First-principles data

Crystal & Case & Theory & Remark & Nuclear quadrupole coupling constant C_Q of ⁶⁷Zn [MHz] & EFG asymmetry parameter η \\
\hline
amorphous InGaZnO4 with a low mass density of 5.24 g cm⁻³ & Zn atom (bonded to 4 O; 3.54 Å from the defect) at an O vacancy (charge 0; the missing O was bonded to 2 Ga and 1 Zn; nearest metals Ga at 1.6 Å, Ga at 1.7 Å, Zn at 2.6 Å, Ga at 3.3 Å and Zn at 3.5 Å) & DFT (r2SCAN) & such values missed their lab check; a learned potential made the glass & 20.3 & 0.67 \\
a-In-Zn-O (cation ratio In:Zn = 1:3) & Zn atom (bonded to 3 O; to 4 O without the defect; 2.43 Å from the defect) at an O vacancy (charge +2; the missing O was bonded to 4 Zn; nearest metals Zn at 2.4 Å, Zn at 2.5 Å, Zn at 2.5 Å, Zn at 2.6 Å and Zn at 2.8 Å) & DFT (r2SCAN) & such values missed their lab check; a learned potential made the glass & 58.1 & 0.18 \\